DFT results

Q: What does optB88-vdW//rev-vdW-DF2 give for the reaction SiH2CH3* → SiHCH3* + H* on Cu(111) (remark: not checked against measurements)?
A: The energy change of the surface reaction, each species adsorbed on its own is 0.10 eV.

Task: estimate the HISS result for an As dangling bond (backed by one As, one Ga and one In) with added F near the interface of Al2O3 on As-terminated In0.5Ga0.5As(001) (bottom As-terminated (001) In0.5Ga0.5As/Al2O3 interface #2, site 1.3 Å into In0.5Ga0.5As) (remark: one site in one model; a lower structure may be missing; the passivant doesn't stay bonded at the defect; the defect moves or rebonds away from this site; the same calculation in HSE06 missed its lab check).
Answer: -1/-2 CTL relative to the In0.5Ga0.5As VBM 0.44 eV

Task: estimate the a mean-field microkinetic model on RPBE//rev-vdW-DF2 (worse than guessing on published processes) result for thermal ALD of NbSi2 on Si-terminated NbSi2(10-12) using Nb(CH3O)5, SiCl4 and H2 in sequence (doses: 10 Pa for 2 s then 100 Pa for 10 s then 100 Pa for 10 s, with 5 s purges) (remark: this model missed its lab check; growth from the precursor alone may be false; the model has no sink for the precursor's carbon, so any that stays limits growth; saturation is unsure, as dense layers rebuild the surface; no growth of NbSi2; that may be false, as this functional puts deposition too far uphill).
Answer: net Nb deposition per ALD cycle at 100 °C 0.00 atoms/nm², net Si deposition per ALD cycle at 100 °C 0.00 atoms/nm², net Nb deposition per ALD cycle at 200 °C 0.00 atoms/nm², net Si deposition per ALD cycle at 200 °C 0.00 atoms/nm², net Nb deposition per ALD cycle at 300 °C 0.00 atoms/nm² and net Si deposition per ALD cycle at 300 °C 0.00 atoms/nm²

Task: estimate the r2SCAN result for one added water molecule (whole or as two hydroxyls) in amorphous In-Ga oxide (In:Ga = 1:5) (at a site beside a void where it rests at charge 0 as two hydroxyls, with O bonded to Ga at 1.96 Å, Ga at 2.25 Å, In at 2.31 Å, and O bonded to Ga at 1.91 Å, Ga at 1.96 Å) (remark: a learned potential made the glass; not checked against measurements, and a related check on crystals missed; one site in one model).
Answer: energy of two hydroxyls relative to the intact molecule -0.38 eV

Q: What does rev-vdW-DF2 give for the reaction Al(CH3CH(CH2)CH3)(EtCp)* → Al(CH3CH(CH2)CH3)* + (EtCp)* on Al-terminated RuAl(100) (remark: this method missed its lab check)?
A: The activation energy from the adsorbed reactant is 0.92 eV.

Q: What does r2SCAN give for wz-AlN with a cation-site Sc concentration of 41.7% (fully relaxed, single Al28Sc20N48 SQS)?
A: The longitudinal acoustic velocity along c (open circuit) is 8.32 km/s.

Task: estimate the a collision-limit estimate on PBE0-D3(BJ) with Lindemann falloff result for the gas-phase reaction Al(N(CH3)2)(CH3)2 → Al(CH3)2 + N(CH3)2 (remark: not checked against measurements).
Answer: upper bound on the rate constant as log10(k/s⁻¹), 300 °C, 100 Pa N2 -14.7

Task: estimate the transition-state theory on rev-vdW-DF2//r2SCAN+rVV10 result for the reaction [C6H5N]H* + Hf(NMe2)4 → [C6H5N]Hf(NMe2)3* + HNMe2 (Hf(NMe2)4 = tetrakis(dimethylamido)hafnium) at a full inhibitor layer of aniline (bound by aniline + OH* → C6H6N* + H2O; 3.6 per nm²) on OH-covered wurtzite CoO(0001) (5.7 bridging OH/nm²) as a model for the native oxide on Co (surface cell area 1.40 nm², p = 10 Pa) (remark: not checked against measurements; this method nearly closes the oxide's gap; with estimated vibrations).
Answer: log10 of the net turnover frequency in s⁻¹ at 150 °C, neglecting competing reactions -29.8, log10 of the net turnover frequency in s⁻¹ at 250 °C, neglecting competing reactions -25.5 and log10 of the net turnover frequency in s⁻¹ at 350 °C, neglecting competing reactions -22.6

Task: estimate the HSE06 result for wurtzite AlN with Mg on 16.7% of the cation sites and Ti on 16.7% of the cation sites (stress-free, one quasi-random Al32Mg8Ti8N48 cell) (remark: the same calculation in r2SCAN+rVV10 missed its lab check).
Answer: high-frequency dielectric constant perpendicular to the c axis 4.72 and ε∞ (E ∥ c) 4.97

Q: What does RPBE give for the fcc Cu(111) / bcc Mo(110) junction (minimum-energy structure of 3 small models, bottom layer first, surface-cell ratio 10:8, strain ≤ 0.9%, close-packed rows misoriented by 6°, random exchange of about 50 at.% between the two interface planes) (remark: the same calculation in r2SCAN missed its lab check; the mixing is imposed, and needn't be stable)?
A: The work of adhesion between Cu (bottom) and Mo (top), including the demixing energy is 1.70 J/m^2.

Task: estimate the PBEsol on HSE06 geometries result for a vacancy of C next to interstitial H in C (Fd-3m) (charge 0, spin 3/2, about C3v symmetry, nucleus: C with 4 C at 1.54 Å, 2.52 Å from the atom with the most spin, mean of 3 alike, the higher in isotropic coupling's size of 2 such) (remark: a state with opposed spins is lower; not HSE06's ground state).
Answer: ¹³C Fermi contact term a 3.31 MHz, axial component b of the carbon-13 hyperfine tensor (A∥ = a + 2b) -0.41 MHz and Voronoi spin population of the atom 0.013 electrons

Task: estimate the HSE06 ΔSCF on r2SCAN+rVV10 geometries result for an I atom (in HfI4; bonded to Hf; one of 3 alike) of reacted HfI4 (inserted into a surface Si-O bond) on dried a-SiO2 with strained, exposed Si atoms and 1.4 free OH groups per nm² (adsorbed at a surface density of 0.69 × 10¹⁴ per cm²) (remark: its lab check passed, but had no case like this; one small patch, and a learned potential made the glass; the surface is metastable, as it has a lower form; other products may be lower).
Answer: EB(I 3d5/2) (adsorbate-free surface E_vac = 0, calibrated to one experimental line) 625.36 eV